Crystal & System & Theory & Remark & Result \\
\hline
hydroxyl-terminated β-Ga$_2$O$_3$(010), 5.8 terminal OH and 5.8 bridging OH per nm² & reaction O-GaMe2* + H2O → O-GaMe(OH)* + CH4 (co-reactant's ligand exchange; following O-H* + GaMe3 → O-GaMe2* + CH4; the grafted Ga is bonded to one O and one OH of the surface), 1.37 nm² surface cell & r²SCAN+rVV10 & - & q$_{Bader}$ of the reacting Ga atom at the TS 1.65 e; q$_{Bader}$ of the reacting C atom at the TS -0.46 e; q$_{Bader}$ of the reacting O atom at the TS -1.21 e; q$_{Bader}$ of the reacting H atom at the TS 0.43 e \\
clean GaN(10$\bar{1}$0) surface & etch step CH3Cl(g) → CH3 (on 1 N) + Cl (on 1 Ga) (CH3Cl breaking its C-Cl bond), 0.99 nm² surface cell & r²SCAN+rVV10 & charges from the smooth valence density & q$_{Bader}$(reacting Ga) at the TS 1.61 e; q$_{Bader}$(reacting N) at the TS -1.45 e; q$_{Bader}$(reacting C) at the TS -0.10 e; q$_{Bader}$(reacting Cl) at the TS -0.49 e \\